First-principles data

Mg32Si15B (Im-3m) by r2SCANh → formation energy from the elements -0.17 eV/atom
ZrTaN (P4/nmm), compare: mixture by PBEsol → GGA-PBEsol bandgap Eg 0.00 eV
Al4Ge2O8(OH)F3 (Pc) by an optimally tuned hybrid (PBE-based, with a spin-orbit correction) → excess of the minimum direct energy gap over Eg as predicted by the optimally tuned hybrid 0.00 eV
LaSnBi (P4/nmm) by r²SCAN → crystal density 8.09 g/cm3, decomposition energy (negative if stable) 159 meV/atom, cohesive energy of the solid 3.87 eV/atom, electronic DOS g(EF) 0.58 per eV per atom
CaCo2Si3 (I4/mmm), (114) slab, NM calculation by r²SCAN → surface energy γ 1.54 J m-2
FePd8 (I4/mmm), neutral Fe vacancy defect (Vac(Fe)), Fe-rich chemical potentials by r²SCAN → defect formation energy 2.17 eV
Na2PdS2 (Cmc2_1) by HSE06+D3 → cell volume per atom 18.6 Å3/atom
KAg16Cu7P8S32 (I-4) by r2SCANh → cell volume per atom 20.5 Å3/atom
YSc7In8Se16 (C2/m) by HSEsol → formation energy from the elements -1.36 eV/atom
Gd2LuNi9 (R-3m) by r²SCAN → net magnetization 1.03 μB per atom
Ti2V4O9 (C2/c), (001) surface by r2SCAN+U+rVV10 → surface energy γ 1.75 J m-2
CuGaTeS (Cc) by HSE06 → theoretical VBM–CBM gap 1.65 eV